hydroxylated α-Al2O3(0001) (15.3 bridging OH/nm²), surface O atom (bonded to H and 2 Al, and to Hf of the adsorbate; donating 2 H bonds to O; level with the adsorbate-free surface's top heavy atom; one of 3 alike) beside intact adsorbed HfF4, adsorbed at an areal density of 0.73/nm²
functional: PBEsol ΔSCF on r2SCAN+rVV10 geometries
remark: its lab check passed, but had no case like this
O 1s binding energy (referenced to the vacuum level of the adsorbate-free surface, calibrated to one measured line): 535.91 eV
O 1s core-level shift with respect to the substrate line: 1.57 eV

c-[CH(SiH2)CHCHCHCH] adsorbed on Mo5Si3(110) with Si termination
functional: rev-vdW-DF2
net adsorbate charge (Bader partitioning of the electron density): -1.23 e
Δφ on adsorption at 1.01 nm² per adsorbate: -0.58 eV
ω_max of the adsorbate (harmonic): 3094 cm-1

WSi2 in I4/mmm, C11b structure, in tension along [100], other stresses relaxed
functional: r2SCAN
remark: past the first instability in r2SCAN
length of the most stretched Si–Si bond at 15% tensile strain: 2.754 angstrom
length of the most stretched Si–Si bond at 15.7% tensile strain: 2.760 angstrom
length of the most stretched Si–Si bond at 16.2% tensile strain: 2.765 angstrom
length of the most stretched Si–Si bond at 16.9% tensile strain: 2.769 angstrom
length of the most stretched Si–Si bond at 17.5% tensile strain: 2.773 angstrom

hydroxylated monoclinic HfO2(-111), with 2.3 terminal OH and 2.3 bridging OH per nm², surface O atom (bonded to 2 Hf, and to Ti of the adsorbate; 0.6 Å below the adsorbate-free surface's top heavy atom) beside intact adsorbed TiCl4, coverage 0.76 per nm²
functional: r2SCAN ΔSCF on r2SCAN+rVV10 geometries
remark: its lab check passed, but had no case like this; a bond of the surface opens
O 1s binding energy (referenced to the vacuum level of the adsorbate-free surface, calibrated to one measured line): 536.09 eV
O 1s core-level shift with respect to the substrate line: 0.89 eV
ΔBE_initial(O 1s) vs. substrate peak: 1.00 eV
O 1s XPS shift due to final-state effects, measured from the substrate's own peak: -0.11 eV

Mo at the coincidence interface between Ru(0001) and β-Si3N4(0001), solute coverage 1 atom per 1.58 nm², 25:3 coincidence cell, 30° rotation, Si3N4 strained 2.6% and 2.6%
functional: r2SCAN
remark: this method missed its lab check; an idealized interface, with no sites tried inside the Si3N4; may not be fully relaxed; includes a transfer of charge that parted faces wouldn't have
Rice-Wang embrittlement energy per solute atom, signed negative for embrittlers and positive for cohesion enhancers, solute ending up on the Si3N4 fracture surface: 2.49 eV
areal change in work of separation caused by the solute (negative if embrittling), solute on the Si3N4 fracture surface: 0.25 J/m2

neutral N atom interacting with a neutral Te atom in vacuum, lowest-lying state found, measured from the free-atom dissociation limit
functional: scalar-relativistic PBE0
remark: not checked against measurements
interatomic potential at 0.45 Å: 1032.6 eV
interatomic potential at 0.5 Å: 766.4 eV
interatomic potential at 0.6 Å: 434.9 eV
interatomic potential at 0.7 Å: 259.0 eV
interatomic potential at 0.8 Å: 161.6 eV
interatomic potential at 0.9 Å: 103.7 eV

rutile-structured TiO2 with 2 aluminum substituted for titanium and 1 missing oxygen atom per 8 formula units, most stable configuration found, (110)-oriented film at 50% of the strain needed to lattice-match RuO2, Cm symmetry, axes of the ideal rutile cell (a ≤ b)
functional: PBEsol on r2SCAN+rVV10 geometries
remark: not checked against measurements
mean Born effective charge Z*_aa of O: -2.56 e
average Born effective charge of O along the b axis: -2.56 e
avg. O Born effective charge (BEC, cc component): -2.99 e

gas-phase reaction SiCl3(iPr-amd) → SiCl3 + iPr-amd, iPr-amd: N,N'-diisopropylacetamidinato
functional: CCSD(T)//PBE0-D3(BJ)
remark: not checked against measurements
bond dissociation enthalpy, ΔH_298: 418.6 kJ/mol

elementary step CH3NHCH* + * → CH3NHC* + H* on Mo(110)
functional: optB88-vdW//rev-vdW-DF2
remark: not checked against measurements
reaction energy at infinite separation of the adsorbed species: -0.54 eV

MoOI adsorbed on Si-terminated tetragonal MoSi2(112)
functional: rev-vdW-DF2
shortest Mo–Si bond length between adsorbate and surface: 2.51 angstrom
nearest-neighbor distance from adsorbate Mo to surface Mo: 3.18 angstrom
shortest O–Si bond length between adsorbate and surface: 1.67 angstrom
r(Mo–I) within the adsorbate: 2.67 angstrom
r(Mo–O) within the adsorbate: 1.96 angstrom

the aqueous conversion of [Ce(H2PO4)(H2O)7]²⁺ (square antiprismatic, doublet, ligand bound by 1 phosphoryl O, protonated at phosphoryl O ×2) to [Ce(H2PO4)(H2O)6]²⁺ (capped trigonal prismatic, doublet, ligand bound by 1 phosphoryl O, protonated at phosphoryl O ×2), balanced by liquid water; ligand, in any protonation state: phosphate
functional: r2SCAN-D4/SMD//B3LYP-D4 with no outer waters
remark: not checked against measurements; Ce's f orbital was held fixed, which can move it by several kJ/mol
ΔG° at 25 °C: 2.0 kJ/mol

a-InGaZnO4 obtained at a quenching rate of 3 K ps⁻¹, O atom (bonded to 1 In, 1 Ga and 2 Zn; to 1 In and 3 Zn without the defect; 2.73 Å from the defect) at interstitial H (charge -1; as H on metal; nearest metals Zn at 1.6 Å, Zn at 1.8 Å, Ga at 3.0 Å, Zn at 3.4 Å and Zn at 3.4 Å)
functional: r2SCAN
remark: such values missed their lab check; a learned potential made the glass; usually not the lowest form at this charge; includes a lasting rearrangement of the glass; the sign means little, as η is near 1
NQCC C_Q for ¹⁷O: -2.29 MHz
EFG tensor asymmetry: 0.98

hydrogen at the [1-10] tilt Σ11 (113) symmetric coincidence-site-lattice grain boundary in FCC Al, solute concentration at the boundary of 1 atom/0.93 nm²
functional: RPBE
remark: only its sign in r2SCAN was checked against measurements
Rice-Wang strengthening energy per solute atom (positive = strengthening, negative = embrittling), solute in its most stable site on either fracture surface: -0.56 eV

one Pb atom on defect-free freestanding single-layer 1T-PtSe2, activated state for permeation through the membrane
functional: r2SCAN+rVV10
E_def(sheet): 6.55 eV

surface of dried amorphous SiO2, with exposed Si atoms under strain and 1.4 free OH per square nanometre, C atom (in C5H7O2; bonded to H and 2 C) of reacted acetylacetone (enol) (split into C5H7O2 (on Si) and H (on O)), adsorbed at an areal density of 0.69/nm²
functional: r2SCAN ΔSCF on r2SCAN+rVV10 geometries
remark: not checked against measurements; one small patch, and a learned potential made the glass; the surface is metastable, as it has a lower form; other products may be lower
C 1s BE shift (ref. C bound to H and 2 C in Hacac vapor): 0.81 eV
initial-state part of the C 1s shift (relative to C bonded to H and 2 C in gaseous Hacac): 1.61 eV
final-state (screening) part of the C 1s shift (relative to C bonded to H and 2 C in gaseous Hacac): -0.80 eV

reaction Si(CH3)(N(C(CH3)(NCH3))(CH3))* → SiN(C(CH3)(NCH3))(CH3)* + CH3* on Ir(111)
functional: RPBE//rev-vdW-DF2
remark: not checked against measurements
reaction energy at infinite separation of the adsorbed species: 0.46 eV

layer of CH3C adsorbed on the silicon/titanium-terminated (131) face of TiSi2 in the C54 structure (indexed with a < b < c), surface cell area 1.11 nm²
functional: RPBE//rev-vdW-DF2
remark: not checked against measurements; a forced packing, past saturation
average formation energy per adsorbate at a coverage of 10.9 nm⁻², relative to gas-phase CH4 and H2: 3.28 eV

B substituting for Si at the coincidence interface of C54 TiSi2(001) with two sheets of graphene, substituting on the most compressed Si site, one solute atom per 0.59 nm², matched at 1:4 surface cells, rotated by 0.1°, graphene strained by -2.8% and -3.4%, with a the shortest axis and c the longest
functional: r2SCAN+rVV10
remark: not checked against measurements; an idealized interface, with no sites tried inside the graphene
E_seg relative to a substitutional site in bulk TiSi2 (negative if bound): -0.41 eV

CuAu-I Ga0.5Al0.5As, P_i, ordered structure, atoms exchanged with the bulk elements
functional: rev-vdW-DF2 with HSE06 band edges
remark: a lower state may be missing; not checked against measurements
defect formation energy at mid-gap: 2.76 eV
preferred defect charge q with the electron chemical potential at mid-gap: -1 e

aqueous cleavage of the Si-Si bond of SiH2(OH)-SiH2BH3⁻ (a cluster model of boron-doped silicon) by HF2⁻, with 3 extra explicit water molecules and 1 M etchant, via an associative route
functional: B3LYP-D4/C-PCM
remark: this method missed its lab check; continuum solvation is poor at so high a charge
ΔG at 25 °C from the lower to the upper of the two points defining the ωB97M-V barrier: 153.5 kJ/mol

hydroxylated anatase TiO2(001) surface with a terminal OH density of 4.7 nm⁻², reaction OH* + aniline → NHPh* + H2O (surface group's replacement), 1.28 nm² surface cell
functional: r2SCAN+rVV10
d(H–O) at the TS (bond formed): 1.14 angstrom
d(Ti–N) at the TS (bond formed): 2.04 angstrom
transition-state interatomic distance of the N–H bond broken in the reaction: 1.37 angstrom
transition-state interatomic distance of the Ti–O bond broken in the reaction: 2.46 angstrom
lower bound on the imaginary frequency of the transition state: 625 cm-1

Si(100)-(2×1), with one H on each dimer atom, etch step (*Si)2(*SiH)SiH + H(g) → (*Si)2SiH2 + *SiH• (H• breaking the Si-Si dimer bond; biaxially strained by -2%), 1.14 nm² cell
functional: HSE06-D3(BJ)//r2SCAN+rVV10
remark: not checked against measurements
ΔE_rxn from isolated reactants to product: -1.21 eV

borosilicate glass (BSG) with 4 B atoms per 15 Si atoms (Si30B8O72 cell), one H2 molecule, site of lowest insertion energy in one supercell, nearest atom of the unperturbed glass 3.18 Å from its center, tightest contact H–O 2.86 Å
functional: r2SCAN on r2SCAN+rVV10 geometries
remark: not checked against measurements; the glass is a bond-switching model
solution energy E_sol (gas-phase reference, negative = bound): -0.06 eV

monoclinic ZrO2 in P21/c, no. 14, O vacancy, four-coordinate oxygen site, q = +2, without phonon-carrier scattering, defect density 1 × 10²⁰ cm⁻³, orientational average
functional: HSE06 (partly with r2SCAN force constants) + T-matrix and Boltzmann transport
remark: the same calculation in r2SCAN missed its lab check on dopants that give free carriers; the defect's scattering is probably a little low; the host's anharmonic force constants fit less well than usual; a lower structure may have been missed; this charge state may not be the stable one
reduction in lattice thermal conductivity at room temperature: 15 %
300 K thermal resistivity rise due to defects: 16 m K/kW

GaN in the NaCl (B1) structure containing 8.33% calcium and 8.33% titanium on the metal sites, zero external stress, random alloy modelled by one Ga40Ca4Ti4N48 SQS
functional: HSE06 on r2SCAN+rVV10 geometries
remark: this method missed its lab check
calculated energy band gap (counting any defect levels): 2.69 eV

beta-Si3N4 in P63/m, no. 176, Ti_Si, charge -2, spin 1, about Cs symmetry, nucleus: Si with 4 N at 1.64 to 1.74 Å, 3.17 Å from the atom with the most spin
functional: DD-PBE0 on HSE06 geometries
∫(ρ↑ − ρ↓) dV over the atom's Voronoi cell: 0.009 electrons

gas-phase reaction Hf(CH3O)(MeCp)2(CH3) + SiH3OH → Hf(OSiH3)(CH3O)(MeCp)2 + CH4, second reactant: a molecular model of a lone silanol, in its smallest model; surface modeled: silica
functional: r2SCAN-D4//ωB97X-D3(BJ)
remark: not checked against measurements
enthalpic barrier at 298 K from infinitely separated reactants along the singlet reaction path: 18.5 kJ/mol

an isolated pair of neutral Sr atoms, lowest electronic state found
functional: scalar-relativistic r2SCAN
HOMO eigenvalue at an interatomic distance of 0.3 Å: -4.01 eV
HOMO eigenvalue at an interatomic distance of 0.35 Å: -6.21 eV
HOMO eigenvalue at an interatomic distance of 0.4 Å: -5.73 eV
HOMO eigenvalue at an interatomic distance of 0.45 Å: -5.23 eV
HOMO eigenvalue at an interatomic distance of 0.5 Å: -3.92 eV
HOMO eigenvalue at an interatomic distance of 0.6 Å: -3.54 eV

cubic Cu in Fm-3m, no. 225, pair of substitutional W and S atoms on the Cu sublattice, pair at r = 5.02 Å, sites 5.05 Å apart in the undistorted lattice, 1 matrix atom neighbouring both, periodic cell of 108 sites
functional: r2SCAN
remark: this method missed its lab check on indium's pairs in Cu and Ag; the interaction reaches far, so further shells and periodic images may matter
E_bind (> 0 attractive, < 0 repulsive): 0.115 eV

amorphous oxide of Ga and Zn in the atomic ratio 5:1, Ga atom (neighbours O at 1.90, 1.91, 1.91, 1.97 and 2.01 Å; nearest metal Ga at 2.84 Å; 5.17 Å from the defect) at an O vacancy (charge +1; the missing O was bonded to 3 Ga; nearest metals Ga at 1.9 Å, Ga at 2.1 Å, Ga at 2.4 Å, Ga at 2.4 Å and Ga at 3.2 Å)
functional: r2SCAN
remark: a learned potential made the glass; this form is never the stable one in HSE06
s-channel spin population in the atom's projector augmented-wave sphere: 0.002 electrons
l = 1 projected spin population in the atom's PAW augmentation sphere: 0.002 electrons
d-projected spin population within the atomic PAW sphere: 0.001 electrons

a-In2O3, O atom (bonded to 4 In at 2.15 to 2.39 Å), undefected host, quenched structure no. 4
functional: LAK on r2SCAN geometries
remark: such values missed their lab check; a learned potential made the glass
NQCC C_Q for ¹⁷O: 2.94 MHz

elementary step AlCl3* + * → AlCl2* + Cl* on W(110)
functional: rev-vdW-DF2
remark: this method puts whole depositions too far uphill; a pose with a barely broken bond is lower
reaction energy at infinite separation of the adsorbed species: -0.33 eV